First-principles data

Within GGA-PBEsol, the band of the Si-O stretch of OH bonded to Si (mixed with the bend of OH bonded to Si; motion of the slab's own bonds; 10 modes per cell) at the reacting site before the step O-H* + HfCp2Cl2 → O-Hf(C5H5)2Cl* + HCl on OH-terminated α-cristobalite SiO₂(101) with 4.9 single Si-OH groups per nm² (in-plane cell area of 1.6 nm²) (remark: such values missed their lab check in r2SCAN+rVV10) is found to have an intensity-weighted ⟨ν̃_harm⟩ of 913 cm-1.
Within HSE06//r2SCAN+rVV10, the reaction I(g) → I(surface) on initially bare Si(111), with adatoms and rest atoms (2×2), after adsorbing 7.8 I per nm² (1.53 nm² cell) (remark: r2SCAN+rVV10 missed its lab check on metals; a rebuilt layer, which a real surface needn't reach) is found to have a mean ΔE_rxn from zero up to this coverage of -2.49 eV.
Within r2SCAN+rVV10, the Pt(001)/P4mm-BaTiO₃(001)/Pt(001) junction in short circuit (17 cation planes thick, ending in TiO2, fcc Pt strained to fit the film, abrupt single-domain model, with Nb in place of all the outermost cations at its top interface, polarized toward the top interface, reached by spontaneous reversal from the opposite polarity) (remark: not checked against measurements; carriers spilled into the film in r2SCAN+rVV10, so barriers and fields reflect a pinned band edge, not the interface in the reference capacitor) is found to have a shift of the top interface's electron barrier from the stoichiometric interface's (with the stoichiometric capacitor polarized the opposite way) of 0.39 eV.
A Si atom (bonded to 1 H at 1.47 Å and 3 O at 1.63 to 1.65 Å; 1.6 Å from the defect's centre; 2.6 Å into the amorphous SiO2 from the interface) at an O dangling bond (backed by one Si) (charge +1; 4.2 Å into the amorphous SiO2 from the interface) in a stack of SiO₂ film on the Si(111) substrate was studied in HSE06 ΔSCF (remark: atoms' shifts narrowly missed their lab check; one small model of the interface; atoms move off their sites; the defect has rebonded away from its first site; the frozen core made Si's shifts 12% too large in test molecules; not converged with the cell's size), where its EB(Si 2p, with defect) − EB(Si 2p, same atom without defect) equals 1.68 eV.
Within rev-vdW-DF2, NH₂ adsorbed on Ru(0001) already carrying 5.9 Cl adatoms per square nanometre (in-plane cell area 1.02 nm²) (remark: this method missed its lab check on clean surfaces) is found to have a formation energy relative to NH₃(g) and H₂(g) of -0.51 eV and an adsorption energy penalty vs. the clean surface (positive = weaker binding) of 0.24 eV.
Within r2SCAN meta-GGA, (Ca, Si) co-doped layered hexagonal Al₀.₆₇Sc₀.₃₃N with 8.33% Ca and 8.33% Si on the cation sites, layers held flat (zero stress, one Al₂₄Sc₁₆Si₄Ca₄N₄₈ special quasirandom structure (SQS)) (remark: not checked against measurements) is found to have a unit-cell edge length a of 3.510 Å and a lattice parameter c of 4.301 Å.
PbTiO₃ (perovskite, 8 f.u. cell, 4 Zr in place of Ti) (quasi-random site occupation (one cell), zero-stress geometry) was studied in HSE06 on r2SCAN+rVV10 geometries (remark: not checked against measurements), where its energy measured from the phase-separated perovskites 0.5 PbTiO₃ + 0.5 PbZrO₃ equals 73.0 meV per formula unit.
Boron-site chromium (Cr_{B}) in zinc-blende BN (charge -2, spin 5/2, about Td symmetry, nucleus: B with 4 N at 1.55 to 1.57 Å, 3.61 Å from the atom with the most spin, mean of 6 alike) was studied in HSE06 hybrid DFT (remark: in a test radical the isotropic part was over 25% off the all-electron value), where its boron-11 hyperfine tensor eigenvalue closest to zero equals -0.53 MHz, its intermediate-magnitude principal value of the ¹¹B hyperfine tensor equals -0.66 MHz, its largest-magnitude principal value of the ¹¹B hyperfine tensor equals 0.86 MHz and its core contribution to A_iso(¹¹B) equals -0.03 MHz.
Within HSE06 ΔSCF on r2SCAN+rVV10 geometries, a surface Si atom (bonded to 3 N, and to N of the adsorbate; 0.2 Å below the adsorbate-free surface's top heavy atom; Si-N 1.63 to 1.79 Å, Si-adsorbate N 1.85 Å) beside intact adsorbed Sn(NMe2)4 on bare β-Si₃N₄ (0001) surface (adsorbed at a surface density of 0.67 × 10¹⁴ per cm²) (remark: its lab check passed, but had no case like this; the surface is metastable, as it has a lower form) is found to have a Si 2p3/2 core ionization energy (relative to the vacuum level of the surface with no adsorbate, calibrated using one experimental peak) of 106.91 eV and a ΔEB(Si 2p3/2) relative to the substrate line of 0.10 eV.
Within ωB97M-V//ωB97X-D3(BJ), the gas-phase dissociative ionization e⁻ + Mg(NHMe)(NEtMe) → Mg(NEtMe) + NHMe⁺ (rearranged) + 2 e⁻ (remark: not checked against measurements) is found to have a 0 K thermochemical threshold energy of 9.20 eV.
Be solute in C1 W1 [#187] (Δμi ≤ 0 and vacancy E_f ≥ 0 as the only bounds on the rich limits, no limits from other compounds) was studied in r2SCAN meta-GGA (remark: this method missed its lab check; may not be converged with the cell's size; this route is in doubt), where its Q (V_W mechanism, equilibrium, W-rich, from the most stable site) equals 12.81 eV and its equilibrium activation energy Q for diffusion via W vacancies in the C-rich limit, measured from its lowest-energy site equals 11.88 eV.
Silicon-site tungsten (W_{Si}) in 3C-SiC [#216] (charge-neutral, N↑ − N↓ = 2) was studied in r2SCAN meta-GGA, where its W self-force constant (same in all directions) equals 23.7 eV/Å².
Mg on Al's site next to Mg on Al's site in theta-Al2O3 [C2/m] (in its lowest form at each charge) was studied in HSE06 hybrid DFT (remark: the supercell may bias an open shell's anisotropy; not checked against measurements), where its dE_f/dε for biaxial strain in the (001) plane, tension positive, q = 0 equals -256 meV/% and its dE_f/dε (uniaxial stress ∥ [100], tensile ε > 0, q = 0) equals -53 meV/%.
Within HSE06 hybrid DFT, gallium-site cadmium (Cd_{Ga}) in CuAu-I ordered InGaAs₂ [#115] (chemically ordered alloy, most stable configuration at every charge state) (remark: not checked against measurements) is found to have an algebraically smallest eigenvalue of Pij, the elastic dipole tensor, in the -1 charge state with EF at the valence-band edge (positive if the crystal expands) of 3.5 eV, an intermediate principal double-force moment of the defect (elastic dipole, positive = expansive), charge -1, Fermi level at the top of the valence band of 3.5 eV and a maximum principal elastic dipole, charge -1, EF − E_VBM = 0 (positive for expansion) of 5.2 eV.
Within r2SCAN meta-GGA, an O atom (bonded to 4 Zn; 1.92 Å from the defect) at interstitial H (charge +1; as a hydroxyl; nearest metals Zn at 2.3 Å, Zn at 2.3 Å, Zn at 2.5 Å, Zn at 2.6 Å and Zn at 2.6 Å) in amorphous ternary oxide containing gallium and zinc in a mole ratio of 1 to 5 (remark: such values missed their lab check; a learned potential made the glass) is found to have a ¹⁷O quadrupole coupling constant (C_Q) of -2.25 MHz and an EFG tensor asymmetry of 0.61.
gaseous BEt3 (name: triethylborane) was studied in G0W0@ωB97X-D3(BJ)//ωB97X-D3(BJ), where its ionization energy of occupied level 1, counted from the highest, degenerate levels grouped equals 10.4 eV, its ionization energy of occupied level 2, counted from the highest, degenerate levels grouped equals 12.4 eV, its ionization energy of occupied level 3, counted from the highest, degenerate levels grouped equals 12.8 eV, its ionization energy of occupied level 4, counted from the highest, degenerate levels grouped equals 13.1 eV, its ionization energy of occupied level 5, counted from the highest, degenerate levels grouped equals 14.8 eV and its ionization energy of occupied level 6, counted from the highest, degenerate levels grouped equals 15.4 eV.
Within r2SCAN meta-GGA, V migration by the interstitial mechanism in bixbyite In2O3 [Ia-3] (path: the lowest for long-range travel, charge +3) (remark: not checked against measurements) is found to have a diffusion energy barrier of 1.69 eV.
Within HSE06 hybrid DFT, near-interface V_Si in a SiO₂/Si₀.₇₅Ge₀.₂₅(110) stack (Si₀.₇₅Ge₀.₂₅ strained to Si) (interface 1, 8.7 Å into Si₀.₇₅Ge₀.₂₅, 4×Si coordination) (remark: one site in one model) is found to have a total spin moment in charge state -2 of 0.00 Bohr magnetons and a smallest Si-Si interatomic distance across the vacant site (charge state -2) of 2.58 Å.
the gas-phase dissociative ionization e⁻ + MoF5(SMe) → MoF5 + SMe⁺ (rearranged) + 2 e⁻ was studied in B2GP-PLYP-D3(BJ)//ωB97X-D3(BJ) (remark: not checked against measurements), where its 0 K thermochemical threshold energy equals 9.53 eV.
Within HISS, an O vacancy with added 2 H near the interface of amorphous SiO2 on β-Ga2O3(-201) (1.0 Å into the β-Ga2O3 from interface 1) (remark: one site in one model; the passivant doesn't stay bonded at the defect; includes a wider rearrangement of the stack; its depth differs with its charge; the same calculation in HSE06 missed its lab check) is found to have a (+4/+2) charge transition level above the VBM of β-Ga₂O₃ of 2.93 eV.
Within optB88-vdW on rev-vdW-DF2 geometries, an ordered monolayer of the alkyne C12H5F17 (R-C≡CH → RCC* + ½ H2, R = 1H,1H,2H,2H-perfluorodecyl) on clean TiN(100) (grafting density 3.2 molecules/nm², 2 per simulation cell) (remark: not checked against measurements; noisy by about 0.05 eV) is found to have a Φ_bare of 3.19 eV.
O_i in a-Ga-Zn-O (Ga:Zn = 1:2) (peroxide site (stable at charge 0), O(1) coordinated by Zn 1.96 Å, Ga 1.98 Å, O(2) by Ga 1.89 Å, Zn 2.08 Å) was studied in HSE06 (relaxed in HSE06) (remark: a learned potential made the glass; not checked against measurements, and a related check on crystals missed; one site in one model), where its (0/1-) acceptor level below the conduction band equals 1.70 eV, its (1-/2-) double acceptor level below the conduction band equals 1.63 eV, its (0/2-) transition level above the valence band equals 1.13 eV, its (0/1-) acceptor level above the valence band equals 1.10 eV and its (1-/2-) double acceptor level above the valence band equals 1.17 eV.
Within DD-PBE0, F on O's site in amorphous In-Ga-Zn oxide (In:Ga:Zn = 1:2:1) (at an O site originally bonded to Ga at 1.82 Å, Ga at 1.85 Å, Ga at 2.09 Å) (remark: a learned potential made the glass; not checked against measurements; one site in one model) is found to have a Fermi level, counted upwards from the conduction band minimum, at which the ion takes two electrons and parts into a neutral O vacancy and a distant ion (charge +1) of -0.14 eV.
Rhodium diffusion by exchange with a vacancy in Al1 Os1 [#221] (substituting for Al, as a complex with a vacant Al site) was studied in optB86b-vdW on r2SCAN geometries (remark: the same calculation in r2SCAN missed its lab check; a lower, disordered structure isn't counted; an upper bound), where its Q at fixed vacancy concentration equals 3.37 eV.
An ordered monolayer of the phosphonic acid C4H11O3P (R-PO(OH)2 → RPO3H* + ½ H2, R = butyl) on Pt(111) (clean surface) (grafting density 4.28 molecules/nm², 2 per simulation cell) was studied in rev-vdW-DF2 (remark: not checked against measurements), where its energy of reaction per attached molecule starting from the unfunctionalised substrate and the gas (negative if downhill) equals -1.07 eV, its area-normalized reaction energy with respect to the uncoated substrate and the vapor (negative values favorable) equals -4.6 eV/nm² and its Φ_bare equals 5.99 eV.
the gas-phase reaction RuCp2 + Si(NH2)(OSiH3)3 → Ru(NH2)Cp + Si(OSiH3)3(cyclo[CHCHCHCHCH]) (second reactant: a molecular model of an amino group on oxide; surface modeled: silicon oxynitride) was studied in PW6B95-D3(BJ)//ωB97X-D3(BJ) (remark: not checked against measurements; another of the model's groups binds in the highest saddle, which may lie too low), where its enthalpy of the singlet transition state for step 1 of 2 relative to the separated reactants at 298 K equals 211.3 kJ mol⁻¹.
the reaction Ti(CH3CH(CH3)O)4* → Ti(CH3CH(CH2)O)(CH3CH(CH3)O)3* + H* on Si/Ti-terminated Ti5Si3(0001) was studied in rev-vdW-DF2 (remark: this method puts whole depositions too far uphill; the program warned about an electronic state), where its reaction energy for separately adsorbed reactants and products equals -1.28 eV.
Within PBEsol (partly with r2SCAN force constants) + T-matrix and Boltzmann transport, sodium at an interstitial site (Naᵢ) in In1 P1 (charge state +1, free-carrier scattering neglected, defect concentration 1 × 10²⁰ cm⁻³) (remark: the same calculation in r2SCAN missed its lab check on dopants that give free carriers; the defect's scattering is probably a little low) is found to have a mean defect-induced phonon scattering rate at 0.5 THz of 0.026 ns⁻¹, a mean defect-induced phonon scattering rate at 1 THz of 0.85 ns⁻¹, a mean defect-induced phonon scattering rate at 1.5 THz of 14 ns⁻¹, a mean defect-induced phonon scattering rate at 2 THz of 64 ns⁻¹ and a mean defect-induced phonon scattering rate at 3 THz of 18 ns⁻¹.
H₂O(a) → OH(a) + H(a) on Rh(111) precovered with 1.3 hexafluoroacetylacetonato ligands/nm² (1.57 nm² cell, hfac: hexafluoroacetylacetonate) was studied in harmonic transition-state theory on optB88-vdW//rev-vdW-DF2 (remark: the same calculation in rev-vdW-DF2 missed its lab check on clean surfaces' barriers; any barrier to entering the layer is left out), where its log10 of the reactive sticking coefficient at 300 °C, neglecting site blocking by the layer equals -3.9.
H interstitial in amorphous InGaZnO₄ (168-atom cell, configuration 5, Fermi energy at the conduction band edge, ½H₂ reference) was studied in HISS (remark: a learned potential made the glass; not checked against measurements), where its formation energy at the most stable site in charge state -1 (hydride only at charge -1) equals 0.06 eV.
A C atom (bonded to H, 2 C and Ni; one of 6 alike) of intact adsorbed NiCp2 on bare CoSi2(111), ending in a Si-Co-Si trilayer (coverage 0.91 per nm²) was studied in r2SCAN on r2SCAN+rVV10 geometries (remark: partly dissociated, with a bond stretched by over 18%), where its C Bader charge (ground state) equals -0.10 e, its Bader charge on C in the core-hole state, including the charge of the hole equals -1.26 e, its screening electrons gained by the adsorbate with the core hole (Bader count, which overstates charge transfer) equals 0.73 and its range of initial-state C 1s core-level shifts among like atoms (max − min) equals 0.33 eV.
An O atom (neighbours In at 2.08 Å (which has 5 O), Zn at 2.11 Å (4 O), In at 2.20 Å (5 O), In at 2.36 Å (6 O); 2.85 Å from the defect) at an O vacancy (charge 0; the missing O was bonded to 2 In and 1 Zn; nearest metals Zn at 1.7 Å, In at 2.1 Å, In at 2.5 Å, Zn at 2.7 Å and In at 3.0 Å) in amorphous ternary oxide containing indium and zinc in a mole ratio of 5 to 1 was studied in r2SCAN with half a core hole (remark: such values missed their lab check; a learned potential made the glass; it may ionize in a larger cell), where its change in oxygen K-edge X-ray absorption onset energy from that of the same atom without the defect equals -0.27 eV and its O K-edge XANES centroid shift (same atom, with defect minus without) equals -0.26 eV.